Computed values

compound, symmetry, system, theory, remark, result
C10H18Br2N4O2Sn, No. 2, -, r²SCAN+D3(BJ), doubtful, hole mass (harmonic mean over directions) 3.910 m_e
Ti6O, P-31c, "+2% biaxial strain in the (0001) plane, other dimensions held", PBEsol+DMFT, -, largest lasting moment of a d shell in the paramagnet 0.106 μB; largest instantaneous moment of a d shell 1.653 μB; mass enhancement of the quasiparticles 1.248
LuGaSn2, No. 129, -, r²SCAN-L, -, density of states within about 0.2 eV of the Fermi level 0.396 states/eV per atom
ScNbN2, No. 187, -, r²SCAN, -, energy of formation -1.7 eV per atom